Within MS-B86bl, CaZr2SO8 (Cmmm) is found to have an atomic volume of 12 Å3/atom.
Within r2SCAN+SOC, tetragonal Sc2CuIn (P4/mmm, tetragonal) is found to have a DOS near EF (about ±0.2 eV) of 0.664 states/eV per atom and an average Fermi velocity of 3.725 10⁵ m/s.
monoclinic InGa2NSb2 (Cm, monoclinic) was studied in revTPSS, where its DOS near EF (about ±0.2 eV) equals 0.153 states/eV per atom.
LiNbO3-type MgTiO3 (+2% uniaxial strain along [11-20]) was studied in DFT (LDA), where its strain energy per atom equals 3.270 meV atom⁻¹ and its uniaxial stress (tension positive) equals 5.301 GPa.